{"formula": "orthorhombic Li2CrO4", "sg": "Cmcm", "xc": "PBEsol", "hole mass (harmonic mean over directions) [m_e]": 1.890}
{"formula": "Sn3SSe5", "case": "freestanding sheet", "xc": "PBEsol", "hole mass (harmonic mean over directions) [m_e]": 0.378}